Computed values

HSE06@PBE predicts that an alpha-quartz GeO$_{2}$(0001) slab (5.8 Å film) has an electron affinity of 5.8 eV. r²SCAN+D3(BJ) gives a sheet of tetradymite-type Sb2SeTe2 in R-3m (2 layers) an electron affinity of 4.2 eV. GGA-PBEsol gives the (010) surface of SrSO3 in P21/m (10.5 Å film) an electron affinity of 2.0 eV. LDA predicts that a 2H-AlN(10$\bar{1}$0) slab (8.1 Å film) has an electron affinity of 3.2 eV. Measurements on AlN (wurtzite, P63mc) find an electron affinity of 1.9 eV (298 K). r²SCAN gives a rocksalt LiCl(110) slab in Fm$\bar{3}$m (5.4 Å film) an electron affinity of 1.3 eV. GGA-PBE gives a Cu$_{3}$BrI$_{2}$(100) slab in Imm2 (6.3 Å film) an electron affinity of 3.9 eV. AM05 gives a (110)-oriented film of CsI (about 11 Å thick, with Tl for the outermost Cs) an electron affinity of 2.8 eV. GGA-PBE predicts that a wurtzite InN(11$\bar{2}$0) slab in P6$_{3}$mc (5.4 Å film) has an electron affinity of 4.8 eV. In the lab, InN (P63mc) shows an electron affinity of 5.8 eV. LDA gives a Ga$_{2}$S$_{3}$(100) slab in Imm2 (5.4 Å film) an electron affinity of 4.3 eV. r²SCAN predicts that the (11-20) surface of InGaNSb in R3m (5.8 Å film) has an electron affinity of 4.7 eV. HSE06@PBE predicts that a β-Si$_{3}$N$_{4}$(0001) slab (4.4 Å film) has an electron affinity of 4.1 eV. Experiment gives Si3N4 (amorphous) an electron affinity of 2.1 eV. PW91 predicts that an ordered Hf$_{0.5}$Zr$_{0.5}$O$_{2}$(010) slab in P2$_{1}$/m (7.1 Å film) has an electron affinity of 2.3 eV. HSE gives a CdHgZnSe$_{3}$(11$\bar{2}$0) slab in P3m1 (10.5 Å film) an electron affinity of 4.2 eV. optB88-vdW gives a LiScS$_{2}$(11$\bar{2}$0) slab in R$\bar{3}$m (3.7 Å film) an electron affinity of 3.5 eV. HSE06@PBE predicts that an AlGa$_{5}$As$_{6}$(010) slab in Cm (6.1 Å film) has an electron affinity of 4.5 eV. revTPSS gives an Ag$_{4}$WO$_{4}$(001) slab in I4/mmm (9.7 Å film) an electron affinity of 3.7 eV. RPBE predicts that the (010) surface of Ga3P2As in Imm2 (17.8 Å film) has an electron affinity of 4.0 eV. GGA-PBE gives the (110) surface plane of thortveitite (Sc$_{2}$Si$_{2}$O$_{7}$) in C2/m (15.2 Å film) an electron affinity of 3.1 eV. LDA gives a 2D sheet of 3R-MoSSe (2 layers) (remark: doubtful) an electron affinity of 3.8 eV. GGA-PBE gives the (11-20) surface of ScAl2P3 in P-6m2 (3.6 Å film) an electron affinity of 4.6 eV. GGA-PBE predicts that a LiAlS$_{2}$(11$\bar{2}$0) slab in P3m1 (9.4 Å film) has an electron affinity of 3.8 eV. revPBE+D3(BJ) predicts that a Li$_{2}$AgSb(100) slab in Cmcm (12.1 Å film) has an electron affinity of 2.8 eV. MS2 predicts that an ordered Ga$_{0.2}$Al$_{0.8}$P(100) slab in I$\bar{4}$ (4.3 Å film) has an electron affinity of 5.1 eV. HSE06@PBE gives the (100) surface of GeSiO4 in Pmn21 (5.6 Å film) an electron affinity of 4.6 eV. rev-vdW-DF2 predicts that a 2D sheet of ordered Sn$_{0.5}$Ge$_{0.5}$S in Pmc2$_{1}$ (3 layers) (remark: doubtful) has an electron affinity of 3.4 eV. PBE0@PBE gives a 2D sheet of GeP in C2/m (1 layer) an electron affinity of 3.3 eV. LDA predicts that a 2D sheet of ordered GeS$_{0.5}$Se$_{0.5}$ in Pmc2$_{1}$ (3 layers) (remark: doubtful) has an electron affinity of 3.8 eV. GGA-PBE predicts that a scheelite-type PbWO$_{4}$(001) slab in I4$_{1}$/a (11.9 Å film) has an electron affinity of 4.0 eV. GGA-PBE predicts that an ordered ZnS$_{0.5}$Se$_{0.5}$(11$\bar{2}$0) slab in P3m1 (3.9 Å film) has an electron affinity of 3.3 eV. PW91 predicts that a wurtzite InSb(10$\bar{1}$0) slab in P6$_{3}$mc (8.0 Å film) has an electron affinity of 3.7 eV. Experiment gives InSb (F-43m) an electron affinity of 4.6 eV. r²SCAN+rVV10 predicts that an ordered Mg$_{0.5}$Cd$_{0.5}$Se(11$\bar{2}$0) slab in R3m (10.8 Å film) has an electron affinity of 3.9 eV. r²SCAN+D3(BJ)-ATM gives the (101) surface of tetragonal ZrOS in P4/nmm (9.3 Å film) an electron affinity of 3.9 eV.